Calculated properties

4H-Ag (space group P63/mmc) / LDA / density of states within about 0.2 eV of the Fermi energy 0.264 states/eV per atom / average Fermi velocity 13.77 10⁵ m/s